[PET-OMAD-S (machine-learned potential)] tetragonal Pd2RuSc3 (P4/mmm, #123): ΔEf = -0.83 eV/atom
[TM] HfZr6N7 (C2/m), neutral Zr vacancy (site 1 of 3), 28-atom cell, from the pure elements (remark: doubtful: it includes the strain energy of another functional's geometry): E_form = 3.38 eV
[r2SCAN meta-GGA] tetragonal Ba3Mg4Zn4 (I-42m, #121), neutral Mg-on-Zn antisite (MgZn), 33-atom cell, μi = μi(pure element): E_form = 0.37 eV
[PET-OMat-S (machine-learned potential)] triclinic In3Pt7 (P-1, #2), substitutional Au on the Pt site (AuPt) (site 1 of 4), 1 out of 21: substitution energy E_sub = 0.34 eV
[r2SCAN+rVV10] trigonal NbTe4W (P-3m1, #164), substitutional Bi on the W site (BiW), 1 out of 6: DOS near EF (about ±0.4 eV) = 0.554 states/eV per atom
[SevenNet-0 (machine-learned potential)] full-Heusler AlCo2Fe, substitutional Cu on the Co site (CuCo), 1 out of 16: substitution energy E_sub = 0.89 eV
[r2SCAN meta-GGA] monoclinic La2Ni2O5 (C2/c, #15), substitutional In on the Ni site (InNi) (6-fold site), 1 out of 8: total spin moment per cell = 5 μB, highest spin moment of any atom = 1.558 μB
[r2SCAN meta-GGA] tetragonal Al2Fe3Ti (P4/mmm, #123): DOS near EF (about ±0.2 eV) = 0.550 states/eV per atom, degree of spin polarisation around EF = -50.71 %, highest spin moment of any atom = 1.916 μB
[HSE06 hybrid DFT] TaW4Mo4, (100) film, about 10 Å thick (on the ordered crystal's own axes), with Nb for the outermost Mo: E_vac − EF = 4.00 eV
[rVV10] CuC2NH2Br (P-1), sheet, 1 layer: electron affinity = 3.92 eV
[DFT (PBEsol)] FrRbMnF6 (F-43m), neutral Rb-on-Fr antisite, 36-atom cell: total spin moment per cell = 12 μB, highest spin moment of any atom = 2.487 μB
[PBEsol+D3(BJ)] trigonal Al4AsP2Sb(11-20) (P3m1, #156), film 8.0 angstroms in thickness: VBM depth below vacuum = 5.22 eV